Ce<sub>3</sub>ZnS<sub>6</sub> (Cmc2<sub>1</sub>) by r2SCAN meta-GGA => mean Ce Bader volume 19.6 Å3, mean Zn Bader volume 13.8 Å3, mean S Bader volume 28.6 Å3
Am1 K2 O8 Rb1 V2 (P-3m1) by r2SCAN meta-GGA => mean Rb Bader volume 27.0 Å3, mean K Bader volume 19.5 Å3, mean Am Bader volume 17.6 Å3, mean V Bader volume 7.6 Å3, mean O Bader volume 17.9 Å3
dicopper tin trisulfide (Cu<sub>2</sub>SnS<sub>3</sub>) (Fdd2) by r2SCAN meta-GGA => mean Cu Bader volume 13.8 Å3, mean Sn Bader volume 19.1 Å3, mean S Bader volume 24.4 Å3
FrCdAuS<sub>2</sub> (Cmme) by r2SCAN+rVV10 => mean Fr Bader volume 40.2 Å3, mean Cd Bader volume 18.4 Å3, mean Au Bader volume 26.3 Å3, mean S Bader volume 28.3 Å3
ordered Ca<sub>2</sub>In<sub>0.5</sub>Al<sub>0.5</sub> (C2/c) by r2SCAN meta-GGA => mean Ca Bader volume 18.9 Å3, mean In Bader volume 72.9 Å3, mean Al Bader volume 45.4 Å3
C<sub>16</sub>H<sub>16</sub>S<sub>2</sub> (P2<sub>1</sub>/c) by r2SCAN+rVV10 => mean C Bader volume 10.9 Å3, mean H Bader volume 6.7 Å3, mean S Bader volume 25.5 Å3
Ag<sub>3</sub>HfCl<sub>8</sub> (C222) by r2SCAN+rVV10 => mean Ag Bader volume 18.2 Å3, mean Hf Bader volume 11.4 Å3, mean Cl Bader volume 28.5 Å3
Sc5Sn3 (I4/mcm) by r2SCAN meta-GGA => mean Sc Bader volume 14.3 Å3, mean Sn Bader volume 38.3 Å3
TbPdSb (P6<sub>3</sub>/mmc) by r2SCAN meta-GGA => mean Tb Bader volume 17.7 Å3, mean Pd Bader volume 22.7 Å3, mean Sb Bader volume 28.2 Å3
Th3Ni5 (P-62m) by r2SCAN meta-GGA => mean Th Bader volume 21.9 Å3, mean Ni Bader volume 16.2 Å3
Y<sub>5</sub>TiN<sub>6</sub> (C2/m) by r2SCAN meta-GGA => mean Y Bader volume 12.8 Å3, mean Ti Bader volume 8.8 Å3, mean N Bader volume 15.2 Å3
LaY2Sn (P4/mmm) by r2SCAN meta-GGA => mean La Bader volume 29.2 Å3, mean Y Bader volume 23.2 Å3, mean Sn Bader volume 43.8 Å3
Tl<sub>3</sub>CuMn<sub>2</sub>Cl<sub>8</sub> (P-3m1) by r2SCAN+U+rVV10 => mean Tl Bader volume 31.7 Å3, mean Cu Bader volume 12.0 Å3, mean Mn Bader volume 13.6 Å3, mean Cl Bader volume 30.2 Å3
RhAuGe2 (R-3m) by r2SCAN meta-GGA => mean Rh Bader volume 16.3 Å3, mean Au Bader volume 21.4 Å3, mean Ge Bader volume 15.7 Å3
ScNbNi<sub>14</sub> (P4/mmm) by r2SCAN meta-GGA => mean Sc Bader volume 9.0 Å3, mean Nb Bader volume 12.3 Å3, mean Ni Bader volume 11.5 Å3
BaAu<sub>7</sub>Ge<sub>2</sub> (Cmmm) by r2SCAN meta-GGA => mean Ba Bader volume 25.9 Å3, mean Au Bader volume 24.9 Å3, mean Ge Bader volume 15.1 Å3